free-standing (1̄11) slab of monoclinic (P21/c) ZrO₂ with 6 cation layers, yttrium doping in the second cation plane, 2 Y in place of Zr plus 1 O vacancy per 44 Å², bare surfaces by r2SCAN+rVV10 (remark: not checked against measurements; includes a move of the O vacancy to the surface) => doping reaction energy (reactant: bixbyite Y₂O₃, by-product: monoclinic ZrO₂) 0.151 eV per Y, doping-induced shift of the dopant-side vacuum level relative to the far-side vacuum level -0.39 eV
free-standing wurtzite (P6_3mc) AlN(0001) slab with 7 cation layers, 2×2 surface cell, positive face with 3 OH⁻ added, negative face with 3 H⁺ added, 1 Y replacing Al per 33 Å² cell, located in the positive face's outermost cation layer by r2SCAN+rVV10 (remark: not checked against measurements; includes a lasting rearrangement of the host) => solution energy (taking up rock-salt YN and giving off wurtzite AlN) -1.108 eV per Y